Simulation summary

MACE-MPA-0 (machine-learned potential) gives neutral antisite Zr on the In sublattice (ZrIn) in ZrIn<sub>2</sub>Ga (I4/mmm) (36-atom supercell, referenced to the pure elements) a ΔE<sub>f</sub> of 0.3 eV. PET-OMat-S (machine-learned potential) gives a neutral vacant P site (VP) (next to 4 Al) in ordered Ga<sub>0.25</sub>Al<sub>0.75</sub>P (Amm2) (32-atom supercell, referenced to the pure elements) a ΔE<sub>f</sub> of 3.8 eV. PET-OMAD-S (machine-learned potential) gives a neutral vacant As site (VAs) (6-fold site) in CaPd<sub>6</sub>As<sub>4</sub> (P-6m2) (33-atom supercell, referenced to the pure elements) a ΔE<sub>f</sub> of 1.5 eV. MS-B86bl gives neutral antisite Pd on the Bi sublattice (PdBi) (4-fold site) in Sr<sub>2</sub>Pd<sub>4</sub>GeBi<sub>3</sub> (P-4m2) (30-atom supercell, referenced to the pure elements) (remark: doubtful: it includes the strain energy of another functional's geometry) a ΔE<sub>f</sub> of 0.6 eV.